compound & functional & remark & thermochemical threshold energy at 0 K [eV] \\
\hline
gas-phase dissociative ionization e⁻ + Ta(NtBu)H2 → Ta(NtBu)H + H⁺ + 2 e⁻ & B2GP-PLYP-D3(BJ)//ωB97X-D3(BJ) & not checked against measurements; a ground state's spin is unsure; lacks the spin-orbit correction & 16.87 \\
the gas-phase dissociative ionization e⁻ + RuCpEt(CO) → RuEt(CO) + Cp⁺ + 2 e⁻ & ωB97M-V//ωB97X-D3(BJ) & not checked against measurements & 12.42 \\
gas-phase dissociative ionization e⁻ + InMe2Ph → InMePh + CH3⁺ + 2 e⁻ & B2GP-PLYP-D3(BJ)//ωB97X-D3(BJ) & not checked against measurements & 12.45 \\
the gas-phase dissociative ionization e⁻ + SiMe2(OSiH3) → SiMe2 + SiH3O⁺ (rearranged) + 2 e⁻ & r2SCAN-D4//ωB97X-D3(BJ) & not checked against measurements & 11.06 \\